Computed values

## SrZn2N2 (P-3m1)
r²SCAN results
formation energy: -0.43 eV per atom

## Ag2BaSe2 (P-3m1)
PBE results
formation energy: -0.89 eV per atom

## Tl2BiTe (I4/mcm)
r²SCAN results
formation energy: -0.17 eV per atom

## Ta2VB4C (R-3m)
r²SCAN results
formation energy: -0.72 eV per atom